Computed values

With r²SCAN, we obtain for monoclinic Ge1 Mg1 O8 P2 in No. 12 a theoretical density of 3.80 g/cc, an energy above the lowest-energy combination of other phases of 29 meV atom⁻¹ and a cohesive energy of the solid of 5.30 eV per atom.
Calculations on TaPdPt2 in Pmmn with r²SCAN yield a theoretical density of 18.24 g/cc, an energy above the lowest-energy combination of other phases of -34 meV atom⁻¹, a cohesive energy of the solid of 6.55 eV per atom and a Fermi-level density of states of 0.41 per eV per atom.